Simulation summary

Crystal; Method; Remark; Result
C2/c Li3TaO4(001) on Amm2 La4O4Se3(100); r2SCAN+rVV10; -; "interfacial work of separation 0.706 J m⁻²; shortest interatomic distance across the interface 2.00 Å; interface dipole (ID) 0.271 eV"
LiCoO₂(0001) on HoN(100); r2SCAN+rVV10; -; "interfacial work of separation 1.36 J m⁻²; shortest interatomic distance across the interface 1.88 Å; interface dipole (ID) -1.57 eV"
Cu₂SnTe₃(010) on AlInP₂(001) [zincblende (100)]; r2SCAN+rVV10; this method failed a lab check: work of separation; interfacial work of separation 0.463 J m⁻²
LaInO₃(100) on cubic La₂O₃(110); r2SCAN+rVV10; -; "interfacial work of separation 1.23 J m⁻²; shortest interatomic distance across the interface 2.38 Å; interface dipole (ID) 1.25 eV"
Ag(111)–Mo-terminated MoC(0001) (tungsten carbide structure) interface; r2SCAN+rVV10; -; "interfacial work of separation 2.77 J m⁻²; interfacial work of adhesion (bounded above by 2γ of the metal) 2.48 J m⁻²; wetting angle 0 deg; interfacial spacing d 2.51 Å"
Ca₂Si(100) on MgTa₂O₆(100); r2SCAN+rVV10; -; "interfacial work of separation 1.06 J m⁻²; shortest interatomic distance across the interface 2.27 Å; interface dipole (ID) -2.18 eV"
LiGa(100) on Cu₂CdSiTe₄(001); r2SCAN+rVV10; this method failed a lab check: work of separation; interfacial work of separation 0.943 J m⁻²
HoAs(100) on LaCuOSe(102); r2SCAN+rVV10; this method failed a lab check: work of separation; interfacial work of separation 1.34 J m⁻²
Ir(110) on SrSn(111); r2SCAN+rVV10; -; "interfacial work of separation 3.32 J m⁻²; shortest interatomic distance across the interface 2.60 Å; contact potential difference Φ(Ir) − Φ(SrSn) 1.60 eV"
Si₃Ge(112) [diamond structure (110)] on La₂TiO₅(100), coincidence cell 2; r2SCAN+rVV10; -; "interfacial work of separation 2.21 J m⁻²; shortest interatomic distance across the interface 1.69 Å; interface dipole (ID) 2.83 eV"
I4/mcm Mo5Ge3(110) on P-3m1 Co2AlSi2(0001); r2SCAN+rVV10; -; "interfacial work of separation 3.53 J m⁻²; shortest interatomic distance across the interface 2.38 Å; contact potential difference Φ(Mo₅Ge₃) − Φ(Co₂AlSi₂) -0.637 eV"
Fm-3m Al(111) on P21/c MoO2(010), fit 3; r2SCAN+rVV10; -; "interfacial work of separation 2.83 J m⁻²; shortest interatomic distance across the interface 1.84 Å; contact potential difference Φ(Al) − Φ(MoO₂) -2.10 eV"
RhTe(101̄0) on CaI₂(0001); r2SCAN+rVV10; this method failed a lab check: work of separation; interfacial work of separation 0.216 J m⁻²
NiSi(111) on InGaP₂(100) [zincblende (110)], coincidence cell 2; r2SCAN+rVV10; this method failed a lab check: work of separation; interfacial work of separation 1.99 J m⁻²
Au(001)–Si-terminated Ti₃SiC₂(0001) (312 MAX structure) interface; r2SCAN+rVV10; -; "interfacial work of separation 2.93 J m⁻²; interfacial work of adhesion (bounded above by 2γ of the metal) 2.79 J m⁻²; wetting angle 0 deg; interfacial spacing d 1.87 Å"
GdTaO₄(010) on cubic ZnS(110); r2SCAN+rVV10; -; "interfacial work of separation 0.614 J m⁻²; shortest interatomic distance across the interface 2.05 Å; interface dipole (ID) -0.691 eV"
bcc W(100) on Bi₁₂GeO₂₀(100); r2SCAN+rVV10; this method failed a lab check: work of separation; interfacial work of separation 3.34 J m⁻²
I-43d Cu15Si4(100) on Fm-3m TiN(100); r2SCAN+rVV10; -; "interfacial work of separation 1.69 J m⁻²; shortest interatomic distance across the interface 1.94 Å; contact potential difference Φ(Cu₁₅Si₄) − Φ(TiN) 1.88 eV"
Fm-3m Cs2PbCl6(110) on Pm-3m BaSnO3(110); r2SCAN+rVV10; -; "interfacial work of separation 0.696 J m⁻²; shortest interatomic distance across the interface 2.10 Å; interface dipole (ID) -0.355 eV"
P42/mnm TiO2(110) on Cmcm BaZnOS(110); r2SCAN+rVV10; -; "interfacial work of separation 1.68 J m⁻²; shortest interatomic distance across the interface 1.93 Å; interface dipole (ID) 1.37 eV"
C2/m TaSb2(20-1) on P63/mmc Ti(10-11), fit 2; r2SCAN+rVV10; -; "interfacial work of separation 3.07 J m⁻²; shortest interatomic distance across the interface 2.64 Å; contact potential difference Φ(TaSb₂) − Φ(Ti) 0.858 eV"
cubic CdSe(110) on CdZnTe₂(100) [zincblende (110)], coincidence cell 3; r2SCAN+rVV10; -; "interfacial work of separation 0.296 J m⁻²; shortest interatomic distance across the interface 2.67 Å; interface dipole (ID) 0.128 eV"
ZnGa₂O₄(111) on FeAs₂(001), coincidence cell 2; r2SCAN+rVV10; -; "interfacial work of separation 1.84 J m⁻²; shortest interatomic distance across the interface 1.97 Å; interface dipole (ID) -1.58 eV"
R-3m Bi2Te2S(0001) on P42/nmc HfO2(101); r2SCAN+rVV10; -; "interfacial work of separation 0.321 J m⁻²; shortest interatomic distance across the interface 3.23 Å; interface dipole (ID) -0.210 eV"